Calculated properties

Compound & Symmetry & Case & Method & Result \\
\hline
TiNbV3Mo & R3m & spin-orbit: if heavy & isotropic Eliashberg theory in r2SCAN & superconducting temperature by isotropic Eliashberg theory in r2SCAN, with any correction for spin-orbit coupling 6.0 K \\
Al$_{3}$Ni$_{2}$Si & R3m & spin-orbit: if heavy & isotropic Eliashberg theory in r2SCAN & superconducting temperature by isotropic Eliashberg theory in r2SCAN, with any correction for spin-orbit coupling 0.2 K \\
Ir$_{3}$AgO$_{8}$ & Cmmm & spin-orbit: if heavy & Eliashberg theory (on r2SCAN's linear response, with PBEsol's spin-orbit correction) & superconducting temperature by isotropic Eliashberg theory in r2SCAN, with any correction for spin-orbit coupling 4.6 K; superconducting temperature by anisotropic Eliashberg theory in r2SCAN, with any correction for spin-orbit coupling 6.3 K; electron-phonon coupling λ 0.60; logarithmic mean energy of the phonons that couple 28.8 meV; Sommerfeld coefficient γ in r2SCAN, with any correction for spin-orbit coupling 27.26 mJ/(mol K²); London penetration depth without defects in r2SCAN, with any correction for spin-orbit coupling 105 nm \\
MoWN & P$\bar{4}$2$_{1}$m & spin-orbit: if heavy & Eliashberg theory (on r2SCAN's linear response, with PBEsol's spin-orbit correction) & superconducting temperature by isotropic Eliashberg theory in r2SCAN, with any correction for spin-orbit coupling 0.5 K; superconducting temperature by anisotropic Eliashberg theory in r2SCAN, with any correction for spin-orbit coupling 0.9 K; electron-phonon coupling λ in r2SCAN, with any correction for spin-orbit coupling 0.42; logarithmic mean energy of the phonons that couple in r2SCAN, with any correction for spin-orbit coupling 23.3 meV; Sommerfeld coefficient γ in r2SCAN, with any correction for spin-orbit coupling 3.29 mJ/(mol K²); London penetration depth without defects in r2SCAN, with any correction for spin-orbit coupling 48 nm \\
TiZr$_{2}$N & Immm & - & isotropic Eliashberg theory in r2SCAN & superconducting temperature by isotropic Eliashberg theory in r2SCAN, with any correction for spin-orbit coupling 0.2 K \\
Ti3WC4 & C2/m & spin-orbit: if heavy & Eliashberg theory (on r2SCAN's linear response, with PBEsol's spin-orbit correction) & superconducting temperature by isotropic Eliashberg theory in r2SCAN, with any correction for spin-orbit coupling 3.8 K; superconducting temperature by anisotropic Eliashberg theory in r2SCAN, with any correction for spin-orbit coupling 3.9 K; electron-phonon coupling λ in r2SCAN, with any correction for spin-orbit coupling 0.56; logarithmic mean energy of the phonons that couple in r2SCAN, with any correction for spin-orbit coupling 32.4 meV; Sommerfeld coefficient γ in r2SCAN, with any correction for spin-orbit coupling 8.51 mJ/(mol K²); London penetration depth without defects in r2SCAN, with any correction for spin-orbit coupling 48 nm \\
Mo$_{2}$Ca$_{2}$C$_{3}$ & C2/m & spin-orbit: if heavy & isotropic Eliashberg theory in r2SCAN & superconducting temperature by isotropic Eliashberg theory in r2SCAN, with any correction for spin-orbit coupling 0.8 K \\
Ta$_{2}$Ti$_{2}$C$_{3}$Cl$_{2}$ & P$\bar{3}$m1 & spin-orbit: if heavy & Eliashberg theory (on r2SCAN's linear response, with PBEsol's spin-orbit correction) & superconducting temperature by isotropic Eliashberg theory in r2SCAN, with any correction for spin-orbit coupling 7.2 K; superconducting temperature by anisotropic Eliashberg theory in r2SCAN, with any correction for spin-orbit coupling 7.8 K; electron-phonon coupling λ in r2SCAN, with any correction for spin-orbit coupling 0.75; logarithmic mean energy of the phonons that couple in r2SCAN, with any correction for spin-orbit coupling 22.0 meV; Sommerfeld coefficient γ in r2SCAN, with any correction for spin-orbit coupling 15.60 mJ/(mol K²); London penetration depth without defects in r2SCAN, with any correction for spin-orbit coupling 68 nm \\